rhombohedral AgSbS2 in #160 / GGA-PBEsol / elastic constant C13 57.14 GPa / elastic constant C33 148.7 GPa / elastic constant C44 8.60 GPa / Poisson's ratio (Hill average) 0.390 / longitudinal speed of sound in a polycrystal 4.014 km/s / transverse speed of sound in a polycrystal 1.703 km/s
trigonal Mg4GeSiO8 in #156 / GGA-PBEsol / elastic constant C13 64.18 GPa / elastic constant C33 333.0 GPa / elastic constant C44 70.69 GPa / Poisson's ratio (Hill average) 0.265 / longitudinal speed of sound in a polycrystal 7.550 km/s / transverse speed of sound in a polycrystal 4.271 km/s
rhombohedral lanthanum scandium bismuth oxide LaSc2BiO6 in #146 / r2SCAN+D3(BJ)-ATM / elastic constant C13 71.13 GPa / elastic constant C33 160.2 GPa / elastic constant C44 68.17 GPa
tetragonal HgMgSeTe in #123 / LDA / elastic constant C13 39.73 GPa / elastic constant C33 97.82 GPa / elastic constant C44 22.46 GPa / Poisson's ratio (Hill average) 0.299 / longitudinal speed of sound in a polycrystal 3.748 km/s / transverse speed of sound in a polycrystal 2.006 km/s
trigonal HgBe3S3Se in #156 / GGA-PBEsol / elastic constant C13 43.69 GPa / elastic constant C33 195.7 GPa / elastic constant C44 35.76 GPa / Poisson's ratio (Hill average) 0.274 / longitudinal speed of sound in a polycrystal 5.258 km/s / transverse speed of sound in a polycrystal 2.935 km/s
ScInGa2O6 in P-3m1 / GGA-PBEsol / elastic constant C13 139.3 GPa / elastic constant C33 276.4 GPa / elastic constant C44 98.38 GPa / Poisson's ratio (Hill average) 0.315 / longitudinal speed of sound in a polycrystal 7.158 km/s / transverse speed of sound in a polycrystal 3.719 km/s
rhombohedral gallium aluminum oxide Ga3AlO6 in #146 / r²SCAN / elastic constant C13 133.4 GPa / elastic constant C33 402.3 GPa / elastic constant C44 98.62 GPa / Poisson's ratio (Hill average) 0.292 / longitudinal speed of sound in a polycrystal 8.171 km/s / transverse speed of sound in a polycrystal 4.428 km/s
trigonal Al4SeS3 in #156 / PBE+D3(BJ) / elastic constant C13 9.78 GPa / elastic constant C33 38.73 GPa / elastic constant C44 8.97 GPa / Poisson's ratio (Hill average) 0.250
trigonal Pb3BrI5 in #156 / r2SCAN+rVV10 / elastic constant C13 9.98 GPa / elastic constant C33 18.90 GPa / elastic constant C44 6.07 GPa / Poisson's ratio (Hill average) 0.303
tetragonal Al4P2AsSb in #111 / GGA-PBEsol / elastic constant C13 54.91 GPa / elastic constant C33 107.7 GPa / elastic constant C44 49.41 GPa / Poisson's ratio (Hill average) 0.274 / Vickers hardness (empirical estimate) 5.835 GPa / longitudinal speed of sound in a polycrystal 6.141 km/s
hexagonal niobium molybdenum nitride NbMoN2 in #187 / PW91 / elastic constant C13 192.5 GPa / elastic constant C33 591.1 GPa / elastic constant C44 99.30 GPa
trigonal indium gallium selenide In3GaSe4 in #156 / PBE+D3(BJ) / elastic constant C13 11.23 GPa / elastic constant C33 37.52 GPa / elastic constant C44 8.53 GPa